We ran PBEsol on tetragonal ZrGeTe (1 0 0) (P4/nmm, tetragonal) (thickness t = 9.6 Å) (remark: doubtful: it includes the strain energy of another functional's geometry) and found that its surface energy σ is 1.35 J/m².
We ran HSE06@PBE on CsAsF6 (R-3) and found that its calculated band-gap energy is 8.22 eV.
We ran PET-OMAD-S+D3(BJ) (machine-learned potential) on Sr2SeS (P4/mmm) and found that its mean atomic volume is 27.1 Å^3/atom.
We ran r²SCAN on the (0001) surface of Pt2Si3 (P63/mmc) (12.1 Å film) and found that its work function φ is 4.33 eV.